Formula	Symmetry	Functional	E_form [eV atom⁻¹]
tetragonal Cu4PtAl5	P4/mmm, #123	PET-OMat-S (machine-learned potential)	-0.33